Simulation summary

Co4FeMn3 in P4/mmm, #123 by DFT-PBEsol → enthalpy of formation 0.01 eV per atom
AlFeGaSc4Zn in R3m, #160 by DFT-PBEsol → enthalpy of formation -0.42 eV per atom
CsH6RuTl in F-43m, #216 by DFT-r2SCAN → enthalpy of formation 0.27 eV per atom
AsNb6Sn2 in P-62m, #189 by DFT-HSE06 → enthalpy of formation -0.35 eV per atom
Fe3Ge4Mn in R3, #146 by PET-OMat-S (machine-learned potential) → enthalpy of formation -0.10 eV per atom
Co2CuSn4 in C2/m by DFT-HSE06 (remark: doubtful: it includes the strain energy of another functional's geometry) → enthalpy of formation 0.40 eV per atom
Co3GaMn2 in Cmmm, #65 by PET-OMat-S (machine-learned potential) → enthalpy of formation -0.16 eV per atom
Se3Sn in P4/nmm, #129 by DFT-r2SCAN (remark: doubtful: it relaxed to a cell whose proportions differ from the given one's by over 8%) → enthalpy of formation -0.08 eV per atom
Ag3PSe4 in P-43m, #215 by rSCAN → enthalpy of formation -0.09 eV per atom
Fr2KI3 in P-3m1, P3m1 order with 17% unlike pairs by DFT-r2SCAN → enthalpy of formation -1.82 eV per atom
AlGaSSe2 in Cm, Cm order with 57% unlike pairs by DFT-PBEsol → enthalpy of formation -0.73 eV per atom
Pd2S in P6_3/mmc, #194 by DFT-r2SCAN → enthalpy of formation -0.20 eV per atom
Pb2TiO4 in I4/mmm by DFT (LDA) (remark: doubtful: it includes the strain energy of another functional's geometry) → enthalpy of formation -2.16 eV per atom
Al6As2N3P in P3m1, #156 by DFT-HSE06 (remark: doubtful: it includes the strain energy of another functional's geometry) → enthalpy of formation -0.68 eV per atom
Cu2LaNaP2 in P-3m1, #164 by DFT-PBEsol → enthalpy of formation -0.73 eV per atom
Ga2HfMg2Rh2Zr in Fmm2, #42 by DFT-HSE06 (remark: doubtful: it includes the strain energy of another functional's geometry) → enthalpy of formation -0.62 eV per atom
C2HfPb2V3 in P3m1, #156 by RPA@r2SCAN → enthalpy of formation -0.32 eV per atom
AlIn2P3 in Cm, #8 by DFT (LDA) (remark: doubtful: it includes the strain energy of another functional's geometry) → enthalpy of formation -0.34 eV per atom
AlGaIn2Sb4 in R3m, #160 by PET-OMAD-S+D3(BJ) (machine-learned potential) → enthalpy of formation 0.00 eV per atom
Os5SiSn2 in I4/mmm, #139 by BEEF-vdW (remark: doubtful: it includes the strain energy of another functional's geometry) → enthalpy of formation 0.41 eV per atom
Li3NbS2Se2 in Cc, #9 by DFT-r2SCAN → enthalpy of formation -1.26 eV per atom
F6TlU in R-3, #148 by DFT-r2SCAN → enthalpy of formation -3.44 eV per atom
Cu3Pd3V2 in Fmmm, #69 by optB88-vdW (remark: doubtful: it includes the strain energy of another functional's geometry) → enthalpy of formation 0.00 eV per atom
AgF6Ru in P-31c, #163 by SevenNet-0 (machine-learned potential) → enthalpy of formation -1.56 eV per atom